We ran rev-vdW-DF2 on CHC(O)CHC/Mo(110) and found that its net atoms-in-molecules (AIM) charge of the adsorbate is -2.15 e, its Δφ on adsorption at 1.12 nm² per adsorbate is -0.12 eV and its highest harmonic vibrational frequency of the adsorbate is 2998 1/cm. When HBr adsorbate on non-crystalline InGaZnO4 with an areal density of 6.9 OH groups per nm² (coverage 0.86 per nm², intact) is calculated with r2SCAN+rVV10 (remark: one small patch, and a learned potential made the glass; the surface is metastable, as it has a lower form; at best metastable, as a reacted form is lower in r2SCAN+rVV10), the net QTAIM charge of the adsorbate is -0.03 e and the adsorption-induced change in vacuum level, ΔE_vac is 0.23 eV. We ran rev-vdW-DF2 on CC(C)NH2 adsorbed on Co(0001) and found that its net atoms-in-molecules (AIM) charge of the adsorbate is -0.90 e, its Δφ on adsorption at 0.85 nm² per adsorbate is -0.80 eV and its highest harmonic vibrational frequency of the adsorbate is 3556 1/cm. We ran r2SCAN+rVV10 on Hf(NEtMe)4 adsorbed on bare TiN(100) (coverage 0.56 per nm², intact) and found that its net QTAIM charge of the adsorbate is -0.23 e and its work function change upon adsorption is -0.37 eV. When the cyclo-C(CH2CH3)CH2CH2CHCH adsorption structure on Ru(10-15) is calculated with rev-vdW-DF2, the net atoms-in-molecules (AIM) charge of the adsorbate is -0.26 e, the Δφ on adsorption at 1.35 nm² per adsorbate is -0.67 eV and the highest harmonic vibrational frequency of the adsorbate is 3072 1/cm. When PhSH adsorbed on dried amorphous SiO2, with strained, exposed Si and 1.4 free OH per nm² (coverage 0.69 per nm², intact) is calculated with r2SCAN+rVV10 (remark: one small patch, and a learned potential made the glass; the surface is metastable, as it has a lower form), the net QTAIM charge of the adsorbate is 0.11 e and the adsorption-induced change in vacuum level, ΔE_vac is -0.73 eV. When Si(OEt)4 adsorbed on hydroxylated hexagonal La2O3(0001), with 10.0 OH per nm² (coverage 0.83 per nm², intact) is calculated with r2SCAN+rVV10 (remark: one of several forms of this termination; the surface is metastable, as it has a lower form), the net QTAIM charge of the adsorbate is -0.02 e and the adsorption-induced change in vacuum level, ΔE_vac is 0.23 eV. When TiCl4/monolayer MoSe2, freestanding (coverage 0.66 per nm², intact) is calculated with r2SCAN+rVV10, the net QTAIM charge of the adsorbate is -0.03 e and the adsorption-induced change in vacuum level, ΔE_vac is 0.01 eV. We ran rev-vdW-DF2 on atomic Si adsorbed on Ni/Si-terminated NiSi(010) (axes b < a < c) and found that its net atoms-in-molecules (AIM) charge of the adsorbate is 0.29 e, its Δφ on adsorption at 1.16 nm² per adsorbate is -0.08 eV and its highest harmonic vibrational frequency of the adsorbate is 293 1/cm. We ran rev-vdW-DF2 on Co(CH3N(CH2)CH2CH2N(CH3)CH3)Cl2 adsorbed on Co/Si-terminated CoSi(100) and found that its net atoms-in-molecules (AIM) charge of the adsorbate is -1.34 e, its Δφ on adsorption at 1.56 nm² per adsorbate is -0.69 eV and its highest harmonic vibrational frequency of the adsorbate is 3074 1/cm. We ran rev-vdW-DF2 on CH2C(C)OH/Ir(211) and found that its net atoms-in-molecules (AIM) charge of the adsorbate is -0.34 e, its Δφ on adsorption at 1.09 nm² per adsorbate is -0.42 eV and its highest harmonic vibrational frequency of the adsorbate is 3328 1/cm. We ran rev-vdW-DF2 on CH3CHCH3/Al3Ti(110) (Al-terminated) and found that its net atoms-in-molecules (AIM) charge of the adsorbate is -0.70 e, its Δφ on adsorption at 1.4 nm² per adsorbate is 0.04 eV and its highest harmonic vibrational frequency of the adsorbate is 2966 1/cm. When PhSH adsorbed on amorphous Si3N4 with 4.3 NH2 and 4.3 NH per nm² (coverage 0.86 per nm², intact) is calculated with r2SCAN+rVV10 (remark: one small patch, and a learned potential made the glass; the surface is metastable, as it has a lower form), the net QTAIM charge of the adsorbate is -0.07 e and the adsorption-induced change in vacuum level, ΔE_vac is 0.29 eV. We ran r2SCAN+rVV10 on W(CO)6/Si(100)-(2×1) with OH and H on opposite ends of each dimer and every OH on the same side of the row (coverage 0.85 per nm², intact) and found that its net QTAIM charge of the adsorbate is -0.05 e and its adsorption-induced change in vacuum level, ΔE_vac is 0.04 eV. We ran r2SCAN+rVV10 on N2O adsorbed on AlN(0001), with NH2 on three in four of the top Al atoms and NH3 on the rest (coverage 1.00 per nm², intact) (remark: the slab has an unscreened polarization field) and found that its net QTAIM charge of the adsorbate is -0.02 e and its adsorption-induced change in vacuum level, ΔE_vac is -0.01 eV. When TMA on Ge(111) whose top Ge atoms each carry one H (coverage 0.80 per nm², intact) is calculated with r2SCAN+rVV10, the net QTAIM charge of the adsorbate is 0.00 e and the adsorption-induced change in vacuum level, ΔE_vac is 0.31 eV. We ran rev-vdW-DF2 on CH3CC adsorbed on RhSi(011) (MnP type, b < a < c setting) with Si termination and found that its net atoms-in-molecules (AIM) charge of the adsorbate is -1.61 e, its Δφ on adsorption at 1.58 nm² per adsorbate is -0.22 eV and its highest harmonic vibrational frequency of the adsorbate is 3012 1/cm. When SiCl2OH/MoSi2(110) (tetragonal phase, Mo/Si-terminated) is calculated with rev-vdW-DF2 (remark: some starts fell apart, so it may be short-lived), the net atoms-in-molecules (AIM) charge of the adsorbate is -0.63 e, the Δφ on adsorption at 1.25 nm² per adsorbate is 0.09 eV and the highest harmonic vibrational frequency of the adsorbate is 3696 1/cm. We ran rev-vdW-DF2 on Co(CO)(NO) adsorbed on CoAl(110) exposing both Al and Co atoms and found that its net atoms-in-molecules (AIM) charge of the adsorbate is -1.25 e, its Δφ on adsorption at 0.91 nm² per adsorbate is 0.15 eV and its highest harmonic vibrational frequency of the adsorbate is 1526 1/cm. When CH2NC on the Ru/Si-terminated CsCl-type RuSi(110) surface is calculated with rev-vdW-DF2, the net atoms-in-molecules (AIM) charge of the adsorbate is -0.97 e, the Δφ on adsorption at 0.97 nm² per adsorbate is -0.81 eV and the highest harmonic vibrational frequency of the adsorbate is 3142 1/cm. We ran rev-vdW-DF2 on CH3C(CH3)CH3_ad on N-term. ε-TaN(10-11) and found that its net atoms-in-molecules (AIM) charge of the adsorbate is -0.46 e, its Δφ on adsorption at 1.12 nm² per adsorbate is -0.42 eV and its highest harmonic vibrational frequency of the adsorbate is 3023 1/cm. We ran r2SCAN+rVV10 on H2O adsorbed on fluorinated monoclinic HfO2(001), with 7.6 bridging F per nm² (coverage 0.95 per nm², intact) (remark: one of several forms of this termination; the surface is metastable, as it has a lower form) and found that its net QTAIM charge of the adsorbate is 0.05 e and its adsorption-induced change in vacuum level, ΔE_vac is -0.46 eV. When Ti(CH3C(CH2)CH3)(N(CH3)2)2Cl adsorbed on Al-terminated γ-TiAl(110) is calculated with rev-vdW-DF2 (remark: some starts fell apart, so it may be short-lived), the net atoms-in-molecules (AIM) charge of the adsorbate is -2.39 e, the Δφ on adsorption at 1.83 nm² per adsorbate is -0.32 eV and the highest harmonic vibrational frequency of the adsorbate is 3025 1/cm. When Ru(EtCp)2 adsorbed on bare Cu2O(111) (coverage 0.81 per nm², intact) is calculated with r2SCAN+rVV10 (remark: the surface is metastable, as it has a lower form), the net QTAIM charge of the adsorbate is 0.05 e and the adsorption-induced change in vacuum level, ΔE_vac is -1.14 eV.